Simulation summary

| Compound | System | Method | Remark | Thermochemical onset at 0 K [eV] |
|---|---|---|---|---|
| electron-induced loss of a singly charged bromine cation from gas-phase BFBr leaving neutral BF and 2 free electrons | - | ωB97M-V//ωB97X-D3(BJ) | not checked against measurements | 13.61 |
| electron-impact polar dissociation of Sn(O₂CH) gas to O₂CH⁻ + Sn⁺ | - | CCSD(T)//ωB97X-D3(BJ) | not checked against measurements | 7.77 |
| RuCl₃⁻ formation through loss of neutral NH₂ in DEA to gaseous RuCl₃(NH₂) | - | ωB97M-V//ωB97X-D3(BJ) | not checked against measurements | -1.41 |
| Cl⁻ production by DEA to gas-phase ZrCl(NH₂)₃ with Zr(NH₂)₃ as the neutral fragment | - | PBE0-D3(BJ)//ωB97X-D3(BJ) | not checked against measurements | 1.65 |
| non-resonant production of the P⁺/Br⁻ ion pair by electron impact on gaseous PBr | - | B2GP-PLYP-D3(BJ)//ωB97X-D3(BJ) | not checked against measurements | 9.81 |
| gas-phase ion-pair formation e⁻ + YHEt2 → YHEt⁺ (rearranged) + C2H5⁻ + e⁻ | - | CCSD(T)//ωB97X-D3(BJ) | not checked against measurements | 8.64 |
| gas-phase ion-pair formation e⁻ + WF6(PMe3) → WF6⁻ + PMe3⁺ + e⁻ | - | r2SCAN-D4//ωB97X-D3(BJ) | not checked against measurements | 5.51 |
| gas-phase dissociative ionization e⁻ + GaHMe → GaMe⁺ + H + 2 e⁻ | - | CCSD(T)//ωB97X-D3(BJ) | not checked against measurements | 9.44 |
| gas-phase dissociative electron attachment e⁻ + In(MeCp)Me → InMe⁻ + MeCp | - | PBE0-D3(BJ)//ωB97X-D3(BJ) | not checked against measurements | 0.90 |
| gas-phase dissociative ionization e⁻ + nBuSH → CH3CH2CH2CH2S + H⁺ + 2 e⁻ | parent molecule: 1-butanethiol | CCSD(T)//ωB97X-D3(BJ) | not checked against measurements | 17.27 |
| electron-induced loss of a singly charged chlorine cation from gas-phase SiCl₃(OCH₂CF₃) leaving neutral SiCl₂(OCH₂CF₃) and 2 free electrons | - | ωB97M-V//ωB97X-D3(BJ) | not checked against measurements | 17.84 |
| the gas-phase dissociative electron attachment e⁻ + AsH2(NMe2) → AsH2 + NMe2⁻ | - | CCSD(T)//ωB97X-D3(BJ) | not checked against measurements | 1.79 |
| H⁻ production by DEA to gas-phase IrH(CO)₄ with Ir(CO)₄ as the neutral fragment | - | r2SCAN-D4//ωB97X-D3(BJ) | not checked against measurements | 2.35 |
| H⁻ production by DEA to gas-phase ZrH₃(SH) with ZrH₂(SH) as the neutral fragment | - | PBE0-D3(BJ)//ωB97X-D3(BJ) | not checked against measurements | 2.33 |
| gas-phase EI fragmentation pathway BH(OH₂) + e⁻ → [BH]⁺ + H₂O + 2e⁻ | - | CCSD(T)//ωB97X-D3(BJ) | not checked against measurements; a structure keeps a stray imaginary mode; the neutral has a lower form | 9.99 |
| the gas-phase dissociative ionization e⁻ + BHMe2 → BHMe + CH3⁺ + 2 e⁻ | - | CCSD(T)//ωB97X-D3(BJ) | not checked against measurements | 14.23 |